compound & space group & theory & calculated density [g/cm³] & cohesive energy per atom [eV/atom] & density of states at the Fermi energy [per eV per atom] \\
\hline
Ga$_4$Ir$_2$Mg & P4/mmm, #123 & DFT (r2SCAN) & 10.38 & 4.31 & 0.397 \\